With r²SCAN+rVV10, we obtain for the reaction Si-CH3 + H2S → Si-SH + CH4 of one molecule with one Si-CH3 bond in amorphous SiCN:H dielectric whose H atomic fraction is 39% (represented by Si$_{36}$N$_{22}$C$_{28}$H$_{54}$) (product geometry after breaking one typical 1.86 Å bond that joined the target Si (neighbors: 2 N, 2 C) to the leaving C (neighbors: 3 H, 1 Si, angles to this bond 110°, 111° and 112°)) (remark: the glass is a bond-switching model) a net atomic charge on the attacked Si (Bader) of 2.94 e and a QTAIM charge of the molecule's S atom of -0.72 e.